Simulation summary

Calculations on rhombohedral GaInO3 [R3c, No. 161] (ε_biax = -1.5% in the (0001) plane) with GGA-PBE yield an electron band mass of 0.18 mₑ.
With RPBE, we obtain for Ga3AlO6 [Cm] (-0.5% biaxial strain in the (100) plane) an electron band mass of 0.27 mₑ.
With TPSS, we obtain for tetragonal Ga2Al3N5 [I-4m2, No. 119] (under 6 GPa pressure) an electron band mass of 0.26 mₑ.
With PBE+D3, we obtain for a two-dimensional (2D) nanosheet of Sn3S4Se2 (uniaxial strain of +1.5% in the sheet plane, transverse to the shortest primitive vector, no Poisson relaxation) an electron band mass of 0.36 mₑ.
With GGA-PBE, we obtain for rhombohedral MgZnO2 [R-3m, No. 166] (uniaxially strained by -1.2% along [0001]) an electron band mass of 0.26 mₑ.
With r²SCAN, we obtain for monoclinic LiGaSiO4 [C2/m, No. 12] (under 4 GPa pressure) an electron band mass of 0.43 mₑ.
With LAK, we obtain for trigonal GeSnO4 [P312, No. 149] an electron band mass of 0.44 mₑ.
With PBEsol+U, we obtain for monoclinic RuFeSe4 [P2/m, No. 10] an electron band mass of 0.52 mₑ.